DFT results

According to r2SCAN meta-GGA, an O atom (bonded to 2 In, 1 Ga and 1 Zn; 3.08 Å from the defect) at interstitial H (charge +1; as a hydroxyl; nearest metals In at 2.4 Å, Zn at 2.5 Å, Zn at 2.6 Å, In at 2.6 Å and Ga at 2.7 Å) in amorphous InGaZnO4 (remark: such values missed their lab check; a learned potential made the glass) has a ¹⁷O quadrupolar coupling constant C_Q of 3.41 MHz and an asymmetry η_Q of the quadrupole coupling tensor of 0.74.